DFT results

orthorhombic TiVRhPt (#47) by GAM => density of states within about 0.4 eV of the Fermi level 1.197 states/eV per atom, energy of mixing from V2RhPt and Ti2RhPt in the P4/mmm structure 22.79 meV/atom